compound & symmetry & case & theory & remark & result \\
\hline
BN & F-43m & Be on B's site next to Be on B's site, charge -1, spin 1/2, about C2v symmetry, nucleus: Be with 4 N at 1.63 to 1.69 Å, part of the defect, 1.69 Å from the atom with the most spin, mean of 2 alike & hybrid DFT (HSE06) & - & isotropic ⁹Be HFCC a$_{iso}$ 3.31 MHz; axial component b of the beryllium-9 hyperfine tensor (A∥ = A$_{iso}$ + 2b) -1.63 MHz; ⁹Be nuclear quadrupolar coupling constant C$_{Q}$ 0.77 MHz; quadrupolar asymmetry parameter η$_{Q}$ 0.54; Voronoi spin population of the atom 0.026 electrons; s-orbital spin population in the atom's PAW sphere -0.002 electrons \\
c-indium oxide & - & Be at the In position, charge 0, spin 1/2, on the In site with 6 O at a mean 2.19 Å, about C1 symmetry, nucleus: Be with 3 O at 1.60 to 1.66 Å, part of the defect, 2.99 Å from the atom with the most spin & r2SCAN on HSE06 geometries & a lower, rearranged state exists & isotropic ⁹Be HFCC a$_{iso}$ 0.38 MHz; axial component b of the beryllium-9 hyperfine tensor (A∥ = A$_{iso}$ + 2b) -0.32 MHz; ⁹Be nuclear quadrupolar coupling constant C$_{Q}$ 1.90 MHz; Voronoi spin population of the atom -0.003 electrons \\
β-Ga2O3 & C2/m & Be on Ga's site, charge 0, spin 1/2, on the Ga site with 4 O at a mean 1.84 Å, about Cs symmetry, nucleus: Be with 3 O at 1.60 to 1.65 Å, part of the defect, 1.98 Å from the atom with the most spin & PBEsol on HSE06 geometries & - & isotropic ⁹Be HFCC a$_{iso}$ 2.15 MHz; axial component b of the beryllium-9 hyperfine tensor (A∥ = A$_{iso}$ + 2b) -0.63 MHz; ⁹Be nuclear quadrupolar coupling constant C$_{Q}$ 1.13 MHz; Voronoi spin population of the atom -0.007 electrons \\
zincblende gallium arsenide & No. 216 & Be at the Ga position adjacent to O at the As position, charge -1, spin 1/2, about Cs symmetry, nucleus: Be with 1 O at 1.62 Å and 3 As at 2.32 to 2.47 Å, part of the defect, 3.75 Å from the atom with the most spin & DD-PBE0 on HSE06 geometries & this charge is never the stable one & isotropic ⁹Be HFCC a$_{iso}$ 0.00 MHz; axial component b of the beryllium-9 hyperfine tensor (A∥ = A$_{iso}$ + 2b) -0.24 MHz; ⁹Be nuclear quadrupolar coupling constant C$_{Q}$ -0.92 MHz; Voronoi spin population of the atom 0.011 electrons \\